[PET-MAD-S 1.6 (machine-learned potential)] LaYO3 in P21/m, No. 11: energy relative to the Pnma structure = 82.40 meV/atom
[DFT (r2SCAN)] Cr3N in P6322, -3% biaxial strain in the (0001) plane: strain normal to the (0001) plane = 2.910 %
[mBJ] SrBiBS4 in C2/m, No. 12: theoretical band gap = 2.4 eV
[DFT (PBEsol)] ordered Al2Se2.5S0.5 in P1, No. 1: longitudinal speed of sound in a polycrystal = 4.072 km/s, transverse speed of sound in a polycrystal = 2.422 km/s, elastic Debye temperature = 277.2 K